Within r²SCAN shifted to the HSE06 gap, I3O9Tb (space group #14) is found to have a refractive index at long wavelengths of 2.01, an electronic permittivity of 4.02, a refractive index at 589 nm of 2.06, a birefringence at long wavelengths of 0.100, a birefringence at 589 nm of 0.111 and a Abbe number of 28. Within HSE06, BaCs2S4Th (space group #10) is found to have a theoretical least direct gap of 3.03 eV, a theoretical band gap with spin-orbit coupling of 2.99 eV and a theoretical least direct gap with spin-orbit coupling of 2.99 eV. Within r2SCAN, Ga3Pd (space group #63) is found to have an interband ε2 (0.5 eV) of 37, an interband ε2 (0.75 eV) of 44, an interband ε2 (1 eV) of 51, an interband ε2 (1.25 eV) of 49, an interband ε2 (1.5 eV) of 39 and an interband ε2 (2 eV) of 32. Within r2SCAN, AuCoFe2N (space group #123) is found to have a permittivity at 633 nm (ε1) of 2.0 and a permittivity at 633 nm (ε2) of 17. Within r²SCAN+rVV10, La2NiSb4 (space group #115) is found to have a quadrupole coupling size (Ni) of 3.10 MHz and a highest NQR line (Ni) of 1.55 MHz. ScY2 (space group #139) was studied in r2SCAN, where its width of hyperbolic range equals 0.00 eV and its mean interband ε2 from 800 to 2500 nm equals 25. Within r2SCAN, CaCuSi2 (space group #63) is found to have a resistivity times mean free path along worst axis of 87.4 ×10⁻¹⁶ Ω m². Within r²SCAN+U+rVV10, Cl7Tl3V2 (space group #65) is found to have a hole mass (along a) of 6.8 m_e, a hole mass (along c) of 7.1 m_e and a hole mass (along b) of 8.9 m_e. Within r2SCAN, AuBaNiSn2 (space group #129) is found to have a unscreened plasma energy of free electrons of 4.72 eV, a least unscreened plasma energy over polarisations of 4.30 eV, a lowest plasmon of 11.14 eV, a plasmonic quality −ε1/ε2 at 633 nm of 0.52, a sunlight absorbed by an opaque piece of 40 % and a daylight through a 10 nm film of 39 %. Within r²SCAN+U, CuFe8Mn3O16 (space group #160) is found to have an energy of formation of -1.7 eV per atom. Within r2SCAN, Ba4CdO12Ru3 (space group #12) is found to have a mean electron mass of 16.00 electron masses. As2CrHf (space group #164) was studied in r2SCAN, where its elastic constant (C11) equals 175 GPa, its elastic constant (C12) equals 62.1 GPa, its elastic constant (C13) equals 72.8 GPa, its elastic constant (C33) equals 189 GPa, its elastic constant (C44) equals 102 GPa and its elastic constant (C14) equals -2.6 GPa.